1. strontium aluminum tin oxide (Sr$_{3}$Al$_{2}$SnO$_{9}$) [P$\bar{3}$m1], V$_{\mathrm{Al}}^{0}$ center, 45-atom cell: r2SCAN mean radial displacement of the defect's first coordination shell (positive outward) 0.165 Å, maximum host-atom displacement 0.245 Å